Computed values

amorphous InGaZnO4, Ga atom (bonded to 5 O; 3.51 Å from the defect) at interstitial H (charge -1; as a hydroxyl; nearest metals Ga at 2.3 Å, Ga at 2.4 Å, Zn at 2.4 Å, In at 2.6 Å and Zn at 2.7 Å) | r2SCAN (remark: not checked against measurements; a learned potential made the glass; it may ionize in a larger cell; metals trap two of the electrons, and in HSE06 such forms are almost never as stable as charge +1; includes a lasting rearrangement of the glass; without the cell's charged background, about 0.2 eV higher per unit of positive charge; with the core hole its sign may differ) | Ga 1s BE shift (initial state only) vs. mean Ga BE of the defect-free film: -0.28 eV | Ga 1s binding energy shift without final-state effects, relative to the same atom in the absence of the defect: -0.02 eV